Calculated properties

Within r2SCAN with semicore states, an O atom (bonded to 3 Ga at 1.83 to 1.90 Å) in a-InGaZnO4 at a low density of 5.53 g/cm³ (non-defective cell, melt-quench realization 7) (remark: such values missed their lab check; a learned potential made the glass) is found to have a C_Q(¹⁷O) of 4.35 MHz.